Calculated properties

r2SCAN+rVV10 run on bare Ru(0001), RuO4 adsorbed on a full inhibitor layer of HCOOH (bound by HCOOH → CHO2* + ½ H2; 7.6 per nm²), 1.57 nm² cell finished: shortest oxygen–ruthenium distance, from the molecule to the surface = 1.96 Å, Δz of the precursor's Ru from the undisturbed layer's top heavy atom, positive above it = 1.0 Å, Bader net charge of the adsorbate = -0.73 e